DFT (r2SCAN) run on OsAl (space group Pm3̄m, cubic), vacancy-assisted Sn migration, on Al's site, paired with a vacancy of Al finished: Bader charge on Sn at the saddle point = 0.83 e, local magnetic moment on Sn in the transition state = 0 Bohr magnetons, relaxation volume at the saddle point = 8.1 Å3, minimum Sn-Os distance at the transition state = 2.63 angstrom, minimum Sn-Al distance at the transition state = 3.02 angstrom
DFT (r2SCAN) run on Ta₄N₅ (space group I4/m, tetragonal), Sn atom occupying a Ta lattice site (Sn_Ta) finished: Bader charge on Sn = 2.25 e, μ(Sn) = 0 Bohr magnetons, relaxation volume ΔV_rel = 5.0 Å3, minimum Sn-N distance = 2.13 angstrom
DFT (r2SCAN) run on interstitial Sn in amorphous Ta₃N₅, charge +4, mean over cells (remark: a learned potential made the glass) finished: atoms-in-molecules charge of Sn in the pre-migration state = 2.19 e, net spin moment at the initial site of the migration path = 0.0 Bohr magnetons, first-neighbor distance of Sn at the starting point of the migration path = 2.04 angstrom, host strain energy at the start of the migration path = 3.97 eV